A substitutional arsenic impurity at the gallium site (As_Ga) in GaP (charge-neutral) was studied in PBEsol (partly with r²SCAN force constants) + T-matrix and Boltzmann transport (remark: the same calculation in r2SCAN missed its lab check; from a small supercell, whose images affect the defect strongly; the force constants are rough), where its critical defect concentration for a 10% drop in κL at 300 K equals 5.6e+17 cm⁻³ and its critical defect concentration for a 50% drop in κL at 300 K equals 1.5e+19 cm⁻³.
the gas-phase dissociative electron attachment e⁻ + GeCl3(StBu) → GeCl2(StBu)⁻ + Cl was studied in ωB97M-V//ωB97X-D3(BJ) (remark: not checked against measurements), where its thermodynamic energy threshold E_thr at 0 K equals 0.45 eV.
A Ga atom (bonded to 4 O; 2.96 Å from the defect) at an O vacancy holding one H (charge +1; as H on metal; the missing O was bonded to 3 Ga; nearest metals Ga at 1.9 Å, Ga at 2.4 Å, Ga at 2.6 Å, Ga at 3.0 Å and Zn at 3.3 Å) in amorphous gallium-zinc oxide (2:1 Ga:Zn) was studied in DFT (r2SCAN) (remark: such values missed their lab check; a learned potential made the glass; includes a lasting rearrangement of the glass), where its C_Q (e²qQ/h) of ⁷¹Ga equals 19.8 MHz and its quadrupole asymmetry parameter η equals 0.89.
Within B2GP-PLYP-D3(BJ)//ωB97X-D3(BJ), the gas-phase dissociation Si(iPr)F2 → SiF2 + iPr (remark: not checked against measurements) is found to have a ΔE_diss(0 K) of 1.49 eV.
Within ωB97M-V//ωB97X-D3(BJ), the fragmentation of gaseous WOCl⁺ to WCl⁺ and a neutral O atom (remark: not checked against measurements) is found to have an energy of dissociation at 0 K of 6.83 eV.
Within RPBE on rescaled r²SCAN geometries, a freestanding 1.1-nm-thick (100)-oriented thin film of Mo (space group Im-3m, cubic) (7 layers of atoms, upper face decorated with ordered nitrogen adatoms (10.1 nm⁻²), J ∥ [001], T = 300 K) (remark: not checked against measurements; for the clean film: functionals differ widely on its moments) is found to have a ballistic conductance normalised by that of the bare film for the same transport direction of 0.797.
Within PBEsol on r²SCAN geometries, nickel diffusion by exchange with a vacancy in ZrN (space group Fm-3m, cubic) (on the Zr sublattice, in a pair with one Zr vacancy) (remark: not checked against measurements) is found to have an Eb(solute–vacancy), with Eb > 0 for attraction of 0.02 eV.
A substitutional cobalt impurity at the titanium site (Co_Ti) in TiN (space group Fm-3m, cubic) was studied in optB86b-vdW on r²SCAN geometries (remark: not checked against measurements), where its Co impurity formation energy, referenced to bulk Co and bulk Ti equals 4.27 eV.
the hcp Ru(0001) / C2/m Al8Mo3(010) junction (listed from the bottom up, matched at 14:1 surface cells, strained by up to 2.4%, each crystal's close-packed rows turned from the last one's by 9°) was studied in r²SCAN + Landauer transport (remark: this method missed its lab check on sharp joins of pure metals; an idealized interface; sensitive to the cell, as the crystal has few channels; it has moments that may be an artifact), where its RA product equals 60.5 fΩ m², its mean probability of electron backscattering into the lower Ru for incidence from that side equals 99.3 %, its R̄ for electrons incident from the upper Al8Mo3 equals 51.4 % and its specific Landauer conductance (per unit area) equals 0.01245 ×10¹⁵ S/m².
Within LAK, Ti3AlC (space group Pm-3m) (r2SCAN structure) (remark: the lattice has imaginary phonons at 295 K in one or more functionals) is found to have a resistivity–mean free path product, constant-λ approximation of 16.5 ×10⁻¹⁶ Ω m².
Within r²SCAN+rVV10//rev-vdW-DF2, W(OH)(a) → WO(a) + H(a) on the W(110) facet (remark: the same calculation in rev-vdW-DF2 missed its lab check) is found to have an activation energy from the adsorbed reactant of 1.05 eV.
dissociation of adsorbed CN into adsorbed C and N atoms on the Al/Sc-terminated Al3Sc(111) surface was studied in harmonic transition-state theory on r²SCAN+rVV10//rev-vdW-DF2 (remark: the same calculation in rev-vdW-DF2 missed its lab check on barriers; the surface itself rearranges), where its decadic logarithm of the forward rate coefficient in s⁻¹ at 200 °C equals 4.6, its decadic logarithm of the forward rate coefficient in s⁻¹ at 300 °C equals 6.1 and its decadic logarithm of the forward rate coefficient in s⁻¹ at 400 °C equals 7.2.
Be-doped wurtzite Al0.67Sc0.33N with 6.25% cation substitution and compensating N vacancies on 2.08% of N sites (cell relaxed to zero stress, single Al29Sc16Be3N47 SQS, all units switched together via the layered hexagonal phase) was studied in HSE06 on r²SCAN+rVV10 geometries, where its theoretical energy gap (at the transition state) equals 1.62 eV.
Within PBEsol (partly with r²SCAN force constants) + T-matrix and Boltzmann transport, a substitutional tin impurity at the aluminum site (Sn_Al) in corundum (Al2O3) (defects of charge -1 at 1×10²⁰ cm⁻³, 300 K, single-mode relaxation time approximation, no scattering by free electrons or holes) (remark: the same calculation in r2SCAN missed its lab check on dopants that give free carriers; the defect's scattering is probably a little low; may not be converged in the phonon mesh) is found to have an upper cutoff frequency for 50% of the cumulative phonon thermal conductivity of 5.0 THz and a phonon MFP at 50% thermal conductivity accumulation of 32 nm.
the product complex of the gas-phase silylation NiCp2 + SiH4 → Ni(SiH3)Cp + CpH (in the S = 1 spin state) was studied in PBE0-D3(BJ)//ωB97X-D3(BJ) (remark: not checked against measurements), where its relative enthalpy ΔH at 298 K (isolated reactants taken as zero) equals 98.2 kJ/mol.
Within ωB97M-V/SMD//B3LYP-D4 with 12 explicit outer waters plus a DLPNO-CCSD(T) correction found without them, [TaO(OH)3(H2O)2](aq) + H2PO2⁻(aq) + H⁺(aq) ⇌ [Ta(H2PO2)(OH)4(H2O)](aq) + H2O (ligand, in any protonation state: hypophosphite) (remark: not checked against measurements, and ωB97M-V/SMD's mean absolute error on binding constants is 1.8 log units) is found to have a base-10 logarithm of the equilibrium constant at 25 °C of 2.7.
An O atom (bonded to 1 In, 1 Ga and 2 Zn; 3.28 Å from the defect) at an O vacancy holding one H (charge -1; as H on metal; the missing O was bonded to 2 In and 1 Zn; nearest metals Zn at 1.7 Å, In at 1.7 Å, In at 2.3 Å, Zn at 3.2 Å and In at 3.3 Å) in amorphous InGaZnO4 of low density (5.53 g/cm³) was studied in HSE06 on r²SCAN geometries (remark: such values missed their lab check; a learned potential made the glass; metals trap two of the electrons, and in HSE06 such forms are almost never as stable as charge +1), where its C_Q(¹⁷O) equals 2.45 MHz.
Within r²SCAN+rVV10, pseudomorphic vanadium on nickel (100) (3 ML) (remark: the program warned about an electronic state) is found to have a surface work function of 5.13 eV, a shortest bond from the contact layer to a substrate Ni atom of 2.57 Å, a q_Bader per atom (first layer) of 0.37 e, an absolute Hirshfeld spin moment per atom of the top layer of 0.18 μB and a d-band center of the top layer relative to the Fermi level of 0.76 eV.
A surface Ni atom (bonded to 6 Al and 4 Ni, and to Mo of the adsorbate; 0.2 Å below the adsorbate-free surface's top heavy atom) beside reacted MoOCl4 (split into Cl3MoO (on Al and Ni) and Cl (on Al and Ni)) on pristine NiAl (110) facet (adsorbate coverage of 1.08 per nm²) was studied in r²SCAN+rVV10 (remark: other products may be lower), where its shortest Ni-Al bond distance equals 2.35 Å, its maximum bond distance r_max(Ni–Al) equals 2.63 Å, its min. Ni-Ni bond distance equals 2.69 Å, its d_max(Ni–Ni) equals 3.03 Å and its length of the Ni-Mo bond to the adsorbed species equals 2.26 Å.
Within HSE06 on r²SCAN+rVV10 geometries, Pca2₁ Hf0.5Zr0.5O2 with La on 6.25% and Ta on 6.25% of the cation sites (stress-free, single Hf14Zr14La2Ta2O64 special quasirandom structure, collective polarization reversal through the Pbcm intermediate with oxygen crossing the cation planes) is found to have a theoretical energy gap (at the transition state) of 5.14 eV.
the gas-phase dissociative ionization e⁻ + GeCl(OEt) → Ge(OEt) + Cl⁺ + 2 e⁻ was studied in ωB97M-V//ωB97X-D3(BJ) (remark: not checked against measurements), where its thermodynamic energy threshold E_thr at 0 K equals 17.31 eV.
the gas-phase dissociative electron attachment e⁻ + CoCp(OH2) → CoCp⁻ + H2O was studied in ωB97M-V//ωB97X-D3(BJ) (remark: not checked against measurements; a structure keeps a stray imaginary mode), where its thermodynamic energy threshold E_thr at 0 K equals 0.15 eV.
Within TASK, an N dangling bond (backed by two Si) with Se in place of the N near the interface of SiO2 on Si3N4 (6.0 Å into the amorphous Si3N4 from interface 2) (remark: one site in one model; one charge is only metastable; the glass itself may hold the carrier; the same calculation in HSE06 missed its lab check) is found to have a thermodynamic transition level ε(+2/+1) relative to the valence band maximum of amorphous Si3N4 of -0.31 eV.
Within optB88-vdW//rev-vdW-DF2, Co(CO) on Co/Si-terminated CoSi(100) with 9.4 preadsorbed SiCl per nm² (surface cell area 1.17 nm²) (remark: the same calculation in rev-vdW-DF2 missed its lab check on clean surfaces; the layer rearranges into a higher form than its reference, and a lower one may exist) is found to have a ΔEf [Co(s), CH4(g), H2O(g), H2(g) reference] of 1.47 eV and a change in adsorbate binding energy from the clean surface (positive = weakened, negative = strengthened) of -0.14 eV.